## BaSr2Ti2O7 [I4/mmm]
r2SCAN, of the electrons alone, at long wavelengths results
optical index n: 2.239
birefringence δ: 0.057

## CsCuZrSe3 [#63], gap: own, wavelength: 589, thickness: 500
r2SCAN+rVV10 results
birefringence at a wavelength of 589 nm: 2.018

## BaCO3 [P63mc]
r2SCAN, of the electrons alone, at long wavelengths results
optical index n: 1.652
birefringence δ: 0.159
lab value: BaCO3 (Pnma): refractive index = 1.6 (pigment); BaCO3 (witherite, Pnma): size of the birefringence = 0.148 (single crystal, at 589 nm)

## CaHI [P4/nmm]
DFT-r2SCAN results
largest principal effective mass of holes: 2.22 m_e
vertical energy spacing from the valence band edge to the next band below: 0.42 eV
smallest vertical gap to the next band up among states near the conduction band edge: 0.00 eV
closest approach in energy of the top valence band to the next lower band around the VBM: 0.30 eV
average in-plane hole effective mass (r2SCAN): 2.22 m_e

## CsScSn2O6 [#162]
DFT-r2SCAN results
clamped-ion permittivity ε_∞ computed with the r2SCAN functional: 2.98

## Ba2HgWO6 [I4/m]
DFT-HSE06 results
calculated direct band gap: 3.78 eV
density: 8.38 g/cm^3
energy relative to competing phases: 79 meV/atom

## PrAgCl4 [P3], temperature: 300
self-consistent phonons (a learned potential corrected by r2SCAN+rVV10, on DFT's structure as the potential relaxed it when warm) results
SCPH anharmonicity σ at T = 300 K excluding zero-point fluctuations (interatomic potential corrected to the r2SCAN level): 0.36

## SrBiO2Br [Cmcm], temperature: 300, mass of: Br, mass: 35.5
Boltzmann equation in r2SCAN, with Br's mass set to 35.5 results
orientation-averaged phonon thermal conductivity at 300 K from the Boltzmann transport equation using r²SCAN and a modified mass for one element: 4.01 W m-1 K-1
largest principal value of the r2SCAN BTE lattice thermal conductivity tensor at 300 K with the mass of one element artificially altered: 6.59 W m-1 K-1
lattice thermal conductivity along the least conductive direction at 300 K (BTE, r2SCAN, one element's atomic mass modified): 1.14 W m-1 K-1
κ_lat anisotropy ratio (max/min) at 300 K from the r2SCAN phonon BTE with mass substitution on a single element: 5.78
direction-averaged κ_L at 300 K without isotope scattering (r2SCAN phonon BTE, modified atomic mass for one element): 4.01 W m-1 K-1
mean fractional linewidth ⟨Γ/ω⟩ at T = 300 K from the phonon BTE (r2SCAN, one element assigned a different mass): 2.3 %

## TlMoO2F3 [#4]
DFT-r2SCAN results
total magnetic moment per atom: 0.00 Bohr magnetons per atom

## InTh2N2 [#139]
DFT-PBE results
total magnetic moment per atom: 0.00 Bohr magnetons per atom

## KTlI2 [#123]
DFT-HSE06 results
calculated band-gap energy: 2.47 eV

## Ta2SiTe2 [#160], wavelength: 633, thickness: 10
PBEsol, from the optical spectrum results
ħω_p (Drude): 2.26 eV